Simulation summary

crystal, system, theory, remark, result
GaP, "N substitutional on P complexed with an O substitutional on P, charge -1, atom: Ga with 1 O at 2.02 Å, 2 P at 2.43 to 2.46 Å and 1 Ga at 2.62 Å, 2.0 Å from the defect", r2SCAN ΔSCF, "such values missed their lab check, which had only other elements; one k-point can split like atoms by about 0.3 eV", core-level Ga 2p binding-energy shift (relative to the perfect crystal) -0.39 eV; initial-state part of the Ga 2p shift (relative to the perfect crystal) -0.48 eV; final-state (screening) part of the Ga 2p shift (relative to the perfect crystal) 0.09 eV
amorphous GaZnO_x (Ga/Zn = 2/1), "Ga atom (neighbours O at 1.84, 1.86 and 1.86 Å; H at 1.66 Å; nearest metal Zn at 2.73 Å; 1.66 Å from the defect) at an O vacancy holding one H (charge +1; as H on metal; the missing O was bonded to 3 Ga; nearest metals Ga at 1.8 Å, Ga at 1.9 Å, Ga at 2.9 Å, Ga at 3.5 Å and Zn at 3.5 Å)", LAK ΔSCF on r2SCAN geometries, "not checked against measurements; a learned potential made the glass; without the cell's charged background, about 0.2 eV higher per unit of positive charge", core-level Ga 2p binding-energy shift (relative to its element's mean in the defect-free film) 0.26 eV